Calculated properties

bixbyite In2O3 (space group Ia-3), fluorine–fluorine complex (F_i–F_i), charge -1, spin 1/2, about C1 symmetry, nucleus: F with 3 In at 2.19 to 2.26 Å and 3 O at 2.45 to 2.48 Å, part of the defect, 5.3 Å from the atom with the most spin | PBEsol on HSE06 geometries (remark: in a test radical the isotropic part was over 25% off the all-electron value) | isotropic ¹⁹F hyperfine coupling a: -0.91 MHz | axial ¹⁹F hyperfine coupling b (A∥ = a + 2b): 4.76 MHz
AlN(0001) surface terminated by NH2 on three quarters of the top Al and by NH3 on the remaining quarter, reaction N-H* + Ru(EtCp)(NC4H4) → N-Ru(EtCp)* + pyrrole (Ru(EtCp)(NC4H4) = (ethylcyclopentadienyl)(pyrrolyl)ruthenium), 1.00 nm² of surface per supercell | optB88-vdW//r2SCAN+rVV10 (remark: r2SCAN+rVV10 missed its lab check on barriers; a higher saddle may lie on the way; other bonds change too; the polar slab has an unscreened field) | activation barrier (from the adsorbed state): 2.06 eV | transition-state energy (relative to the separated reactants): 1.10 eV
the gas-phase ion-pair formation e⁻ + BH(NEtMe) → BH⁻ + NEtMe⁺ (rearranged) + e⁻ | PBE0-D3(BJ)//ωB97X-D3(BJ) (remark: not checked against measurements) | thermochemical threshold energy at 0 K: 9.75 eV
monoclinic HfO2, interstitial oxygen (O_i), spin magnetic moments of 0 and 1 μB in charge states 0 and -1, respectively | HSE06 (remark: a lower electronic state was found; one charge is never the lowest (negative U); from an extrapolated curve; such values missed their lab check) | relaxation energy (charge -1, from the geometry of charge 0): 3.96 eV
CdTe (space group F-43m), substitutional F solute on the Te site at a coherent (111) twin boundary, rotational twin, defect charge q = +1 | PBEsol on r2SCAN geometries (remark: not checked against measurements) | segregation energy (on the site nearest the fault plane, negative if bound, from the side of the polar fault on which the guest's energy is lower): -0.019 eV
aqueous process yielding SiF3(OP(O)(OH)2) + SiF(OH)3 from H3PO4 + SiF(OH)2(OSiF3), undissociated solutes at 1 mol L⁻¹ in pure water, no explicit solvent molecules | PBE0-D3(BJ)/SMD//B3LYP-D4 (remark: checked against only a few measurements) | Gibbs energy of reaction at 25 °C: 20.3 kJ/mol
substitutional Ta at the Ir site 3.5 Å below the Si-terminated IrSi(011) surface, axis convention b < a < c | BEEF-vdW on rescaled rev-vdW-DF2 geometries (remark: the same calculation in rev-vdW-DF2 missed its lab check on pure metals) | substitution energy (Ta taken from solid Ta, Ir returned to solid Ir): 0.82 eV
non-crystalline In–Ga–Zn oxide with [In]:[Ga]:[Zn] = 2:2:1, O atom (bonded to 2 Ga and 1 Zn; 3.68 Å from the defect) at interstitial H (charge -1; as H on metal; nearest metals Ga at 1.6 Å, In at 2.5 Å, Zn at 3.3 Å, Zn at 3.3 Å and In at 3.3 Å) | HSE06 on r2SCAN geometries (remark: such values missed their lab check; a learned potential made the glass; usually not the lowest form at this charge) | quadrupole coupling C_Q of ¹⁷O: 5.39 MHz